{"formula": "In2Te3", "sg": "I41md", "xc": "LDA", "heat of formation [eV per atom]": -0.24, "experimental value": "In2Te3 (F-43m): formation enthalpy = -47 kcal/mol (298 K)"}
{"formula": "ZnSnS2", "sg": "R3m", "xc": "HSE06", "remark": "doubtful: it includes the strain energy of another functional's geometry", "heat of formation [eV per atom]": -0.50}
{"formula": "GeNb2SiSb2", "sg": "P-4m2", "xc": "mBEEF", "heat of formation [eV per atom]": -0.41}
{"formula": "Ir2LaB2N", "sg": "I4/mmm", "xc": "SCAN+rVV10", "heat of formation [eV per atom]": -1.11}
{"formula": "ordered Sn0.25Si0.125Ge0.625", "sg": "Cm", "xc": "HSE06", "heat of formation [eV per atom]": 0.10}
{"formula": "AlGa4PAs4", "sg": "R3m", "xc": "LDA", "remark": "doubtful: it includes the strain energy of another functional's geometry", "heat of formation [eV per atom]": -0.35}
{"formula": "Mo3AsP2", "sg": "P-6m2", "xc": "HSE06", "heat of formation [eV per atom]": -0.60}
{"formula": "Sn2Co3Ge2", "sg": "Immm", "xc": "PBEsol", "heat of formation [eV per atom]": -0.04}
{"formula": "AlInCu2O4", "sg": "P2/m", "xc": "MS0", "heat of formation [eV per atom]": -1.67}
{"formula": "InTlCaBrCl3", "sg": "Cm", "xc": "r2SCAN", "heat of formation [eV per atom]": -1.73}
{"formula": "HfSnSe4", "sg": "C2/m", "xc": "r2SCAN", "remark": "doubtful: it includes the strain energy of another functional's geometry", "heat of formation [eV per atom]": -0.93}
{"formula": "TiPdSi", "sg": "P-6m2", "xc": "vdW-DF", "heat of formation [eV per atom]": -0.60}